Calculations on Hg5SSeTe3 in R3m (-2% uniaxial strain along [0001]) with Stillinger-Weber (force field) (remark: without LO-TO splitting) yield a highest phonon wavenumber at q = 0 (without LO–TO splitting) of 319 cm⁻¹.
Calculations on Ca2ZnO3 in Cc with PBEsol yield a conduction-band effective mass of 0.40 mₑ.